Calculated properties

Crystal  Space group  Functional  Enthalpy of formation [eV/atom]
Th8FeS17  C2/m, monoclinic  r2SCAN  -2.17
SnIn4Au3Ba2  P-4m2, tetragonal  r2SCAN  -0.61
C5H5AgClN5O4  P-1, triclinic  r2SCAN+rVV10  -0.07
ZnMg2Y  Cmcm, orthorhombic  r2SCAN  -0.21
Ce2Te7O17Cl2  P2/c  r2SCAN  -1.62
AuPtRb2O4  Amm2, orthorhombic  r2SCAN  -0.94
RhCs2F6  I4/mmm, tetragonal  r2SCAN  -2.48
GaCuTi4C2  P-6m2, hexagonal  r2SCAN  -0.65
PuBi2SrO8  Cmmm, orthorhombic  r2SCAN  -1.94
RaCl2  Fm-3m, cubic  r2SCAN+rVV10  -2.96
ZnCuIrTi  I-4m2, tetragonal  r2SCAN  -0.46
Au2Pd4La3  C2/m, monoclinic  r2SCAN  -0.83
Ti3MgLa2Ba2O12  P-3, trigonal  r2SCAN  -3.48
CdPbAs2O7  P-1, triclinic  r2SCAN  -1.44
Ca2Ni3Si2  Pmma  r2SCAN  -0.56
IrRh2ZrB  P4/mmm, tetragonal  r2SCAN  -0.76